Computed values

InGaZnO4 quenched into the amorphous state at 270 K ps⁻¹, In atom (neighbours O at 2.13, 2.18, 2.19, 2.21 and 2.22 Å; nearest metal Zn at 3.12 Å; 2.1 Å from the defect) at an O vacancy (charge +1; the missing O was bonded to 1 In, 1 Ga and 2 Zn; nearest metals Ga at 1.8 Å, In at 2.1 Å, Zn at 2.3 Å, Zn at 2.5 Å and In at 3.6 Å) by LAK on r2SCAN geometries (remark: not checked against measurements; a learned potential made the glass; the isotropic part lacks core polarization; this form is never the stable one in HSE06) → isotropic hyperfine parameter a for In-115 597 MHz, smallest-magnitude eigenvalue of the In-115 hyperfine matrix 559 MHz, ¹¹⁵In HFCC (intermediate-magnitude principal component) 562 MHz, principal ¹¹⁵In hyperfine coupling constant of greatest magnitude 668 MHz